Calculated properties

| Crystal | Space group | System | Functional | Remark | Result |
|---|---|---|---|---|---|
| Nb₂TaAu₂ | I4/mmm | - | DFT-PBEsol | - | enthalpy of formation -0.18 eV atom⁻¹ |
| In₆N₅As | P31m | uniaxial strain ε = -2.4% along [112̄0] | PET-OMAD-S (machine-learned potential) | - | strain energy per atom 3.939 meV/atom; σ (uniaxial, tension positive) -2.957 GPa |
| cupric fluoride (CuF₂) | Pa3̄ | - | PBEsol+DMFT | - | maximum dynamically screened moment of a d shell in the paramagnetic state 0.962 Bohr magnetons; maximum instantaneous local moment of a d shell 0.982 Bohr magnetons |
| LaBiH₂I₄ | C2/m | - | PET-OMat-S+D3(BJ) (machine-learned potential) | - | lowest optical phonon frequency at Γ (imaginary shown as negative) -176.9 1/cm |
| In2GaP2As | Immm | - | DFT-HSE06 | - | density of electronic states g(E) within roughly 0.2 eV on either side of the Fermi level 0.445 states/eV per atom |
| cubic double perovskite strontium aluminum niobate | - | (001) plane strained biaxially by +3%, remaining dimensions unchanged | AM05 | doubtful | m_h* (harmonic average over directions) 1.203 m0 |
| Ga₃AlPSb₃ | R3m | - | PET-OMAD-S (machine-learned potential) | - | atomic volume 26.5 Å3/atom |
| Ti₂Nb₂MoNi | P4mm | - | EV93 | - | density of electronic states g(E) within roughly 0.2 eV on either side of the Fermi level 1.083 states/eV per atom |
| Fe₃Co₄Si | I4/mmm | - | DFT-PBEsol | - | lowest optical phonon frequency at Γ (imaginary shown as negative) 184.8 1/cm |
| NbPt₃S₈ | P3̄m1 | +2.4% biaxial strain parallel to (0001) | r2SCAN+D3(BJ) | - | atomic volume 19.2 Å3/atom |
| Ti₄CuNi | P4/mmm | - | MACE-MPA-0 (machine-learned potential) | - | C44 85.53 GPa; VRH Poisson's ratio 0.338; aggregate compressional wave velocity V_P 6.155 km s⁻¹; S-wave velocity of the polycrystalline material 3.044 km s⁻¹; Debye temperature from elastic wave velocities 411.8 K |
| WNiP | P-62m | - | DFT-HSE06 | - | density of electronic states g(E) within roughly 0.2 eV on either side of the Fermi level 0.558 states/eV per atom |